1. La2Ir3CuZn4 (P-4m2), lattice parameters set to La2Ir3CuAl4 values: r2SCAN mean distance to the nearest neighbour 2.652 Å, mean distance from the Zn site to its first shell of neighbours 2.524 Å
2. Ni7Co (R-3m), lattice parameters set to Mn7Co values: r2SCAN (remark: doubtful: a control may not isolate what it is meant to, or may not be quite as described) mean distance to the nearest neighbour 2.533 Å, mean distance from the Ni site to its 8 nearest neighbours 2.546 Å
3. KRbU2O6 (Fm-3m), +3% [111] uniaxial strain, lateral dimensions fixed: PBEsol mean distance to the nearest neighbour 2.344 Å, shortest distance from Rb to its first shell of neighbours 3.038 Å, longest distance from Rb to its first shell of neighbours 3.099 Å
4. KCaHgSb (P-43m), lattice parameters set to KBaHgSb values: r2SCAN mean distance to the nearest neighbour 3.441 Å, mean distance from the Ca site to its 8 nearest neighbours 3.462 Å